Simulation summary

Task: estimate the r²SCAN+rVV10 result for Ti5Se4(100) (I4/m) on top of AlN(10-10) (P63mc), lattice match 2 (remark: this method failed a lab check: work of separation).
Answer: work of separation 0.787 J m⁻²

Q: What does r²SCAN+rVV10 give for Pt(111) (Fm-3m) on top of LiNbO2(0001) (P63/mmc) (remark: this method failed a lab check: work of separation)?
A: The work of separation is 1.44 J m⁻².

Q: What does r²SCAN+rVV10 with HSE06 band edges give for a CaPtF6(01-12) (R-3)/BiNbO4(010) (Pnna) junction?
A: The VBO (CaPtF6 − BiNbO4) is -3.39 eV and the CBO (CaPtF6 − BiNbO4) is -2.88 eV.

Task: estimate the a fit to the RPA's screening (on r²SCAN's bands) result for WTe3O12 [P-1].
Answer: screening wave vector 1.40 Å⁻¹

Task: estimate the r²SCAN result for Cd2In3Sn3O12 [I212121].
Answer: volume per atom 13 Å³ per atom

Task: estimate the r²SCAN+rVV10 with HSE06 band edges result for MgO(100) (Fm-3m) with an YGa2(11-20) (P6/mmm) overlayer, lattice match 2 (remark: this method failed a lab check: a barrier's change between two metals on one substrate).
Answer: electron injection barrier 3.38 eV and hole injection barrier 3.31 eV

Task: estimate the r²SCAN+rVV10 result for Ru(0001) (P63/mmc) on top of BP(110) (F-43m) (remark: this method failed a lab check: work of separation).
Answer: work of separation 3.44 J m⁻²

Task: estimate the r²SCAN+rVV10 result for Fm-3m MgS(100) on Fd-3m Gd2Ti2O7(100).
Answer: work of separation 0.947 J m⁻², minimum distance across the interface d_min 2.01 Å and interfacial dipole shift 0.134 eV

Q: What does r²SCAN+rVV10 with HSE06 band edges give for a BeO(10-10) (P63mc)/BaCO3(100) (Pnma) junction?
A: The VBO (BeO − BaCO3) is -1.04 eV and the CBO (BeO − BaCO3) is 2.29 eV.

Q: What does r²SCAN give for an Er2RuIr(111) slab [P4/mmm]?
A: The surface energy γ is 1.9 J m⁻².

Q: What does r²SCAN+rVV10 with HSE06 band edges give for a ScF3(110) (Pm-3m)/Sb2S3(100) (Pnma) junction?
A: The VBO (ScF3 − Sb2S3) is -5.12 eV and the CBO (ScF3 − Sb2S3) is 1.88 eV.

Task: estimate the G0W0 from r²SCAN, with the vacuum from r²SCAN result for a Ca2PbO4(011) slab [Pbam].
Answer: IP (G0W0) 5.86 eV and depth of the G0W0 quasiparticle conduction band edge below the vacuum level 2.74 eV

Task: estimate the r²SCAN+rVV10 result for P63/mmc V2AlC(10-10) on Fm-3m NdTe(100).
Answer: work of separation 1.35 J m⁻², minimum distance across the interface d_min 2.52 Å and contact potential difference (CPD) 1.18 eV

Task: estimate the r²SCAN+rVV10 with HSE06 band edges result for the Cu(111)/1L-ZrSe2 junction (remark: this method failed a lab check: a barrier's change between two contacts, against spectra).
Answer: electron injection barrier 0.222 eV and hole injection barrier 0.820 eV

Q: What does r²SCAN+rVV10 give for Ta(110) on ZrO2(210) (polar orthorhombic hafnia structure) (remark: this method failed a lab check: a work of adhesion's change between two substrates)?
A: The work of separation is 1.84 J m⁻², the effective work of adhesion min(W_sep, 2γ_metal) is 1.84 J m⁻² and the contact angle is 111 deg.

Q: What does r²SCAN+rVV10 give for In(001) (I4/mmm) on top of CaSb2O6(10-12) (P-31m) (remark: this method failed a lab check: work of separation)?
A: The work of separation is 1.23 J m⁻².